{"compound": "CsCl-type LiPb(110)", "system": "9.9 Å thick film", "method": "PBEsol", "average nearest-neighbor distance [Å]": 3.041, "film thickness t from the outermost nuclear positions [Å]": 7.718, "minimum interatomic distance [Å]": 3.036}
{"compound": "LiGaSe2", "space_group": "R3m", "system": "(11-20) surface, 4.1 Å film", "method": "PBE", "average nearest-neighbor distance [Å]": 2.368, "film thickness t from the outermost nuclear positions [Å]": 2.821, "minimum interatomic distance [Å]": 2.299}
{"compound": "Mg2MnB6(001)", "space_group": "C2/m", "system": "6.1 Å thick film", "method": "PBEsol", "average nearest-neighbor distance [Å]": 1.873, "film thickness t from the outermost nuclear positions [Å]": 4.331, "minimum interatomic distance [Å]": 1.630}
{"compound": "CdS (cadmium monosulfide)", "system": "(11-20)-oriented slab, about 8 Å thick, with tellurium in place of the outermost sulfur", "method": "PBE", "average nearest-neighbor distance [Å]": 2.607, "thickness between the outermost atoms [Å]": 7.475, "distance from a substituent to the closest unsubstituted atom of the slab [Å]": 2.776}
{"compound": "Pb2SSe(11-20)", "space_group": "P3m1", "system": "8.4 Å thick film", "method": "PBEsol", "average nearest-neighbor distance [Å]": 2.788, "film thickness t from the outermost nuclear positions [Å]": 6.119, "minimum interatomic distance [Å]": 2.738}
{"compound": "rock-salt BaS", "space_group": "Fm-3m", "system": "(110) surface, 11.2 Å film", "method": "PBEsol", "average nearest-neighbor distance [Å]": 3.069, "film thickness t from the outermost nuclear positions [Å]": 8.735, "minimum interatomic distance [Å]": 3.037}
{"compound": "LaCuOS (lanthanum copper oxysulfide)", "space_group": "P-6m2", "system": "(11-20)-oriented surface, 8.0 Å thick film", "method": "PBE", "average nearest-neighbor distance [Å]": 2.196, "film thickness t from the outermost nuclear positions [Å]": 6.814, "minimum interatomic distance [Å]": 2.128}
{"compound": "HfTiO4 (hafnium titanate)", "space_group": "C2/m", "system": "(001)-oriented surface, 19.6 Å thick film", "method": "r2SCAN", "average nearest-neighbor distance [Å]": 1.900, "film thickness t from the outermost nuclear positions [Å]": 17.75, "minimum interatomic distance [Å]": 1.791}
{"compound": "tetragonal scheelite BiVO4", "space_group": "I41/a", "system": "(001) surface, 5.8 Å film", "method": "PBEsol", "average nearest-neighbor distance [Å]": 1.810, "film thickness t from the outermost nuclear positions [Å]": 4.564, "minimum interatomic distance [Å]": 1.652}
{"compound": "TiW4(110)", "space_group": "C2/m", "system": "8.4 Å thick film", "method": "PBEsol", "average nearest-neighbor distance [Å]": 2.580, "film thickness t from the outermost nuclear positions [Å]": 7.185, "minimum interatomic distance [Å]": 2.499}
{"compound": "RhCo(11-20)", "space_group": "R-3m", "system": "6.5 Å thick film", "method": "PBEsol", "average nearest-neighbor distance [Å]": 2.463, "film thickness t from the outermost nuclear positions [Å]": 5.100, "minimum interatomic distance [Å]": 2.369}
{"compound": "TiTaAl6", "space_group": "C2/m", "system": "(010) surface, 5.7 Å film", "method": "PBEsol", "average nearest-neighbor distance [Å]": 2.688, "film thickness t from the outermost nuclear positions [Å]": 3.921, "minimum interatomic distance [Å]": 2.665}
{"compound": "SnSSe", "space_group": "C2/m", "system": "2D form, 3-layer", "method": "PBE+D3(BJ)", "average nearest-neighbor distance [Å]": 2.626, "thickness between the outermost atoms [Å]": 15.14, "average interlayer spacing [Å]": 5.948}
{"compound": "ZrTa2C3(001)", "space_group": "Immm", "system": "9.6 Å thick film", "method": "PBE", "average nearest-neighbor distance [Å]": 2.212, "film thickness t from the outermost nuclear positions [Å]": 8.128, "minimum interatomic distance [Å]": 2.125}
{"compound": "ScInAlN3(11-20)", "space_group": "P3m1", "system": "4.7 Å thick film", "method": "PBEsol", "average nearest-neighbor distance [Å]": 2.084, "film thickness t from the outermost nuclear positions [Å]": 3.429, "minimum interatomic distance [Å]": 1.945}
{"compound": "ZnO (zinc monoxide)", "system": "(10-10)-oriented surface, 5.6 Å thick film", "method": "PBEsol", "average nearest-neighbor distance [Å]": 1.877, "film thickness t from the outermost nuclear positions [Å]": 3.826, "minimum interatomic distance [Å]": 1.855}